Simulation summary

Formula; System; Theory; Remark; ²⁷Al quadrupolar coupling constant [MHz]; N↑ − N↓ in the atom's Voronoi cell [electrons]
wurtzite aluminum nitride; C_N center, charge +2, spin 1/2, about Cs symmetry, nucleus: Al with 4 N at 1.86 to 2.01 Å, 3.02 Å from the atom with the most spin, mean of 2 alike; r2SCAN on HSE06 geometries; "this charge is never the stable one; the ground state is unsure"; 10.1; 0.014